Crystal & System & Functional & Remark & ¹⁷O NMR quadrupolar coupling parameter C_Q [MHz] \\
\hline
amorphous InGaZnO4 of low density (5.24 g/cm³) & O atom (bonded to 1 Ga and 3 Zn; 3.61 Å from the defect) at interstitial H (charge -1; as H on metal; nearest metals Ga at 1.6 Å, Zn at 3.1 Å, Zn at 3.2 Å, Ga at 3.2 Å and Zn at 3.3 Å) & HSE06 on r2SCAN geometries & such values missed their lab check; a learned potential made the glass; usually not the lowest form at this charge & 2.11 \\